Computed values

At the HSE06 on r2SCAN geometries level, an O atom (bonded to 2 In and 1 Ga at 1.84 to 2.10 Å) in low-density amorphous InGaZnO4 (5.24 g/cm³) (defect-free, quenched sample 6) (remark: such values missed their lab check; a learned potential made the glass) shows a ¹⁷O quadrupolar coupling constant C_Q of 5.67 MHz.